DFT results

rev-vdW-DF2 gives OH on S's site in free-standing monolayer GeS (puckered) (remark: not checked against measurements) a formation energy when neutral (from O2 gas, H2 gas and α-S) of -0.69 eV.

PBE0-D3(BJ)//ωB97X-D3(BJ) predicts that CoH(PF<sub>3</sub>)<sub>3</sub> + SiH<sub>2</sub>Cl<sub>2</sub> → CoH<sub>2</sub>(SiHCl<sub>2</sub>)(PF<sub>3</sub>)<sub>3</sub> (gas phase, oxidative addition) (remark: the same calculation in ωB97M-V missed its lab check on transition metals' reaction enthalpies) has a ΔH<sub>rxn</sub> at 298 K of -136.1 kJ mol⁻¹.

B3LYP-D4/C-PCM with 12 explicit outer waters gives aqueous [Co(C3H2O4)(OH)(H2O)3] (octahedral, singlet, ligand bound by 2 carboxyl O; ligand, in any protonation state: malonate) an average bond distance between Co and the carboxyl O of the ligand of 1.885 Å, an average cobalt–hydroxide bond distance of 1.864 Å, an average Co–OH₂ bond length of 1.967 Å, a number of hydrogen bonds donated to outer-sphere water molecules of 6 and a number of hydrogen bonds donated to the solute by outer-shell water molecules of 7.

PBEsol gives the band of the torsion of OH2 bonded to La (mixed with the rock of OH2 bonded to La; one mode per cell) at the reacting site after the step La-O-H* + Hf(NMe2)4 → La-O-Hf(NMe2)3* + HNMe2 (earlier: LaCp3 binds at O-H and loses Cp as CpH, then H2O replaces the grafted group's Cp with OH, releasing CpH (twice)) on hydroxylated α-cristobalite SiO<sub>2</sub>(101) (single silanols, 4.9 OH/nm²) (cell covering 1.6 square nanometres) (remark: such values missed their lab check in r2SCAN+rVV10; another conformer than in r2SCAN+rVV10; other bonds also changed, which the equation doesn't show; the product may have lower forms) a harmonic vibrational wavenumber ν̃ of 526 cm^-1.

r2SCAN+rVV10 predicts that the reaction Si-O + CH3OH → Si-OCH3 + H-O of one molecule with one Si-O bond in PSG with a 1:8 P:Si atomic ratio (modeled as Si<sub>32</sub>P<sub>4</sub>O<sub>74</sub>) (at one typical 1.62 Å bond of the attacked SiO4 unit, leaving O shared by 2 Si with a bond angle of 131°, product-state values) (remark: the glass is a bond-switching model) has a Si–O distance for the scissile bond (attacked to departing atom) of 3.45 Å, a distance between the attacked Si and the O of the molecule of 1.61 Å, an O(molecule)–H(transferred) distance of 1.70 Å and a distance d(O–H) between the leaving and transferred atoms of 0.98 Å.

optB88-vdW//rev-vdW-DF2 predicts that CHOH adsorbed on Ru(0001) precovered with 1.9 (MeCp) per nm² (1.59 nm² cell) (remark: the same calculation in rev-vdW-DF2 missed its lab check on clean surfaces; an adsorbed state may be short-lived; the clean surface's cell may differ in width) has a change in adsorbate binding energy from the clean surface (positive = weakened, negative = strengthened) of 0.05 eV.

ωB97M-V//r2SCAN+rVV10 gives the reaction Hf* + F* + HCl(g) → HfCl* + HF(g) at a top Hf atom (originally bonded to 6 F; already out on the surface, 6.3 Å from its lattice site) on fluorinated m-HfO<sub>2</sub>(-111), F areal density 18.3 × 10¹⁴ cm⁻² (restructured surface, 1.31 nm² supercell) (remark: not checked against measurements; the surface has many rebuilt forms, and lower ones may exist; the surface is metastable, as it has a lower form) a reaction energy of the ligand's uptake of 0.20 eV.

B3LYP-D4/C-PCM with no outer waters predicts that [Co(H<sub>2</sub>PO<sub>4</sub>)<sub>2</sub>(H<sub>2</sub>O)<sub>4</sub>]+ in water (octahedral, singlet, ligand bound by 2 phosphoryl O, protonated at phosphoryl O ×4; ligand, in any protonation state: phosphate) has a shortest Co–O bond length to the ligand's phosphoryl O atoms of 1.889 Å, a longest bond from Co to a ligand phosphoryl O of 1.894 Å, a r<sub>min</sub>(Co–O<sub>water</sub>) of 1.922 Å and a longest Co–O(H2O) bond of 1.935 Å.

PBEsol on r2SCAN+rVV10 geometries predicts that (111)-oriented polar orthorhombic ZrO<sub>2</sub> (space group Pca2_1) between short-circuited (0001)-oriented ruthenium electrodes (6 cation planes thick, hcp Ru strained to fit the film, abrupt single-domain model, polarization counted from cubic fluorite, with 1/2 O added and 1/2 H added for each outermost cation at its top interface, polarized toward the top interface) (remark: the same calculation in HSE06 missed its lab check) has a conduction-band offset from the electrode Fermi level (P away from the interface) of 1.45 eV, an electron barrier Φ<sub>e</sub> at the interface with positive bound polarization charge of 1.98 eV, a hole SBH at the interface on the tail side of the polarization vector of 2.39 eV and a Φ<sub>p</sub> (P pointing toward the interface) of 1.85 eV.

PBEsol on r2SCAN+rVV10 geometries predicts that a wurtzite Al<sub>0.67</sub>Sc<sub>0.33</sub>N(0001) film sandwiched between Ti-terminated TiN(111) electrodes under short-circuit conditions (8 cation planes thick, ordered alloy with zigzag chains of the rarer cation, rock-salt TiN strained to fit the film, abrupt single-domain model, with Hf in place of all the outermost cations at its top interface, polarized away from the top interface) (remark: not checked against measurements; the electrode is strained by up to 5.6%) has a through-thickness electric field in the film (positive along P, negative against it) of 5.5 MV/cm.

r2SCAN+rVV10 gives SiMe3Cl adsorbed on fluorinated bixbyite In2O3(111), with 10.1 F per nm² (coverage 0.56 per nm², intact) (remark: one of several forms of this termination; at best metastable, as a reacted form is lower in r2SCAN+rVV10) a shortest bond length between an Cl atom of the adsorbate and an In atom of the surface of 2.68 Å, a largest change in Si-Cl bond length on adsorption of 0.074 Å and a largest change in Si-C bond length on adsorption of -0.013 Å.

PBEsol predicts that Ti on Ag's site at the 1/2⟨110⟩ edge dislocation in Ag in Fm-3m (Burgers vector 1/2⟨110⟩, line along ⟨112⟩, glide plane (111), one defect per 9.9 Å of line) (remark: the same calculation in r2SCAN missed its lab check; only the best place tried, as it's hardly bound or is repelled) has a binding energy to the dislocation (positive = attractive) of 0.00 eV.

PBE0-D3(BJ)//ωB97X-D3(BJ) predicts that the gas-phase protolysis W(OH)F5 + H2O → W(OH)2F4 + HF (remark: the same calculation in ωB97M-V missed its lab check on transition metals' reaction enthalpies) has a ΔH<sub>rxn</sub> at 298 K of 19.1 kJ mol⁻¹.

LDA on r2SCAN+rVV10 geometries gives the WSi<sub>2</sub>(110)/wz-Al<sub>0.86</sub>B<sub>0.14</sub>N(0001)/WSi<sub>2</sub>(110) stack in short circuit (8 cation planes thick, ordered alloy with zigzag chains of the rarer cation, tetragonal WSi2 strained to fit the film, single domain) (remark: the same calculation in HSE06 missed its lab check; an interface reacted) a conduction-band offset from the electrode Fermi level (P away from the interface) of 2.67 eV, an electron barrier Φ<sub>e</sub> at the interface with positive bound polarization charge of 2.18 eV, a hole SBH at the interface on the tail side of the polarization vector of 1.82 eV and a Φ<sub>p</sub> (P pointing toward the interface) of 2.31 eV.

r2SCAN-D4//ωB97X-D3(BJ) gives the silyl-transfer reaction HfCl<sub>4</sub> + Si<sub>2</sub>Cl<sub>6</sub> → Hf(SiCl<sub>3</sub>)Cl<sub>3</sub> + SiCl<sub>4</sub> in the gas phase (remark: not checked against measurements) a H(TS) − H(separated reactants) at 298 K on the singlet (S = 0) surface of 188.0 kJ mol⁻¹.

HSE06 predicts that K on Cd's site in zinc-blende CdS in F-43m has a distance between K and its nearest neighbor S in the +2 charge state of 2.90 Å, a K off-site displacement, q = +2 of 1.33 Å, a distance between K and its nearest neighbor S in the +1 charge state of 2.87 Å and a K off-site displacement, q = +1 of 1.56 Å.